| formula | space group | case | method | remark | result |
|---|---|---|---|---|---|
| Pt3AgCu4In4 | No. 156 | - | r²SCAN | doubtful: it includes the strain energy of another functional's geometry | formation energy -0.16 eV/atom |
| Y3PSb2 | P-3m1 | +1.5% biaxial strain in the (0001) plane | HSE | - | density of states within about 0.2 eV of the Fermi level 0.099 states/eV per atom; energy relative to the unstrained cell 4.120 meV/atom; mean in-plane stress, positive in tension 1.666 GPa |
| VNiSi | Pnma | -1% biaxial strain in the (010) plane | GGA-PBEsol | - | calculated band gap 0.00 eV |
| A15 V3Au | - | +1% [001] uniaxial strain | MS-PBEl | - | density of states within about 0.2 eV of the Fermi level 1.580 states/eV per atom; energy relative to the unstrained cell 1.216 meV/atom; uniaxial stress, positive in tension 2.607 GPa |